According to LAK, the neutral point defect v_As in Ga2AlP2As (P3m1) (24-atom cell) has a theoretical widest gap near the Fermi level of 0.669 eV and a theoretical gap between filled and empty levels of 0.037 eV.